Calculated properties

| Crystal | System | Theory | Remark | Cu 2p3/2 core-level binding energy relative to E$_F$ (calibrated against one experimental peak) [eV] | XPS chemical shift of Cu 2p3/2 from the substrate component [eV] | Cu 2p3/2 initial-state shift vs. the substrate line [eV] | Cu 2p3/2 XPS shift due to final-state effects, measured from the substrate's own peak [eV] |
|---|---|---|---|---|---|---|---|
| uncovered (111) face of copper | surface Cu atom (bonded to 11 Cu, and to Al of the adsorbate; 2.0 Å below the adsorbate-free surface's top heavy atom; one of 3 alike) beside the adsorbed product of the step AlMe* → Al* + Me* (earlier: AlMe3 monomer dissociates at its bond to Me, then the fragment gives Me to the face), surface coverage 1.14 nm⁻² | r²SCAN ΔSCF on r²SCAN+rVV10 geometries | its lab check passed, but had no case like this; the product may have lower forms | 932.90 | 0.09 | 0.08 | 0.01 |